1. reaction Mo((CH3)3CN)2Cl2* + Al(CH3)3* → Mo((CH3)3CN)2Cl* + Al(CH3)3Cl* on Mo(110): RPBE//rev-vdW-DF2 (remark: only an estimate, as no saddle converged) activation barrier from the separately adsorbed reactants 1.40 eV
2. surface reaction CHC(C)O(ads) + O(ads) → CC(C)O(ads) + OH(ads) on Ru(10$\bar{1}$5): RPBE//rev-vdW-DF2 activation barrier from the separately adsorbed reactants 1.71 eV
3. the reaction CH3CO* + O* → CH2CO* + OH* on Ir(211): optB88-vdW//rev-vdW-DF2 (remark: the same calculation in rev-vdW-DF2 missed its lab check; the barrier may be too low, as DFT didn't follow the whole path) activation barrier from the separately adsorbed reactants 1.59 eV
4. TiF* + H* → Ti* + HF* over the N/Ti-terminated TiN (100) surface: optB88-vdW//rev-vdW-DF2 (remark: the same calculation in rev-vdW-DF2 missed its lab check; a structure isn't fully relaxed; freeing the products takes more than this barrier; a reactant or product has no intact minimum) activation barrier from the separately adsorbed reactants 2.14 eV
5. H$_2$O_ad + O_ad → 2 OH_ad on the mixed Al–Sc termination of Al$_3$Sc(111): rev-vdW-DF2 (remark: this method missed its lab check) activation barrier from the separately adsorbed reactants 0.48 eV
6. reaction SiCl* + H* → HCl* + Si* on Si-terminated Mo$_5$Si$_3$(110): optB88-vdW//rev-vdW-DF2 (remark: the same calculation in rev-vdW-DF2 missed its lab check) activation barrier from the separately adsorbed reactants 2.03 eV
7. reaction Co(tmeda)Cl2* + SiCl3* → Co(tmeda)Cl* + SiCl4* on Si-terminated CoSi2(111), tmeda: tetramethylethylenediamine: RPBE//rev-vdW-DF2 (remark: close to its periodic image, so may depend on the cell's size; further bonds break past the saddle) activation barrier from the separately adsorbed reactants 0.72 eV
8. the reaction HCl* + O* → OH* + Cl* on Al-terminated γ-TiAl(110): rev-vdW-DF2 (remark: this method missed its lab check) activation barrier from the separately adsorbed reactants 0.07 eV
9. reaction Ni(CH2CHCH2)(Cp)* + O* → Ni(CH2CHCH)(Cp)* + OH* on Ni(111): rev-vdW-DF2 (remark: this method missed its lab check) activation barrier from the separately adsorbed reactants 1.07 eV
10. reaction Co(acac)* + H* → Co* + Hacac* on Co/Si-terminated CoSi(100), Hacac: acetylacetone (enol), acac: acetylacetonate: RPBE//rev-vdW-DF2 (remark: the saddle is only one stage's, and another may be higher; DFT didn't follow the whole path) activation barrier from the separately adsorbed reactants 1.79 eV
11. the reaction Rh(CH3)(CO)2* + H* → Rh(CO)2* + CH4* on Al/Rh-terminated RhAl(110): r2SCAN+rVV10//rev-vdW-DF2 (remark: the same calculation in rev-vdW-DF2 missed its lab check) activation barrier from the separately adsorbed reactants 0.87 eV
12. the reaction Mo(OH)* + H* → Mo* + H2O* on Si-terminated hexagonal MoSi2(10-11): RPBE//rev-vdW-DF2 (remark: the saddle is only one stage's, and another may be higher; DFT didn't follow the whole path) activation barrier from the separately adsorbed reactants 1.94 eV
13. reaction TiI4* + SiCl3* → TiI3* + SiCl3I* on Si-terminated TiSi(210) (axes b < c < a): rev-vdW-DF2 (remark: this method missed its lab check; close to its periodic image, so may depend on the cell's size; a lower path, on which other bonds change too, may exist; a much lower path may exist) activation barrier from the separately adsorbed reactants 2.49 eV
14. surface reaction Si$_3$H$_8$* + Br* → SiH$_3$SiH$_2$SiH$_2$* + HBr* on the Si-terminated Mo$_3$Si(110) surface: rev-vdW-DF2 (remark: this method missed its lab check) activation barrier from the separately adsorbed reactants 1.04 eV
15. surface reaction H$_2$O* + I* → HI* + OH* on the Al-terminated Al$_3$Ti(110) surface: rev-vdW-DF2 (remark: this method missed its lab check; a lower minimum lies just before the saddle) activation barrier from the separately adsorbed reactants 0.61 eV
16. reaction RhCp(CO)2* + O* → RhCp(CO)* + CO2* on Rh(111) precovered with 5.1 O per nm², 1.57 nm² cell: RPBE//rev-vdW-DF2 (remark: the barrier may be too high, as the path starts above the reactants' lowest state) activation barrier from the separately adsorbed reactants 1.45 eV